First-principles data

formula  space group  method  total magnetic moment per atom [μB per atom]
double perovskite Cs2AgSbCl6  Fm-3m  GGA-PBE  0.00